{"formula": "Hf4SSe6Te", "sg": "Pm, #6", "case": "-1.2% (001) biaxial strain", "xc": "PBE0", "remark": "doubtful: the run may have ended in a false, metastable or unconverged electronic or spin state", "calculated energy band gap [eV]": 0.0}